| crystal | space group | theory | phonon contribution to the basal-plane electrical resistivity at 300 K [micro-ohm cm] | c-axis ρe-ph at 300 K [micro-ohm cm] | electron-phonon coupling strength λ | electron mean free path λ (300 K) [nm] |
|---|---|---|---|---|---|---|
| ZrPtIn5 | P4/mmm | r2SCAN | 43.84 | 88.81 | 1.069 | 3.173 |